Simulation summary

| Formula | Space group | Functional | Atomic volume [Å³/atom] |
|---|---|---|---|
| trigonal ordered HgS₀.₁₂₅Se₀.₈₇₅ | P3m1 | r2SCAN | 29.3 |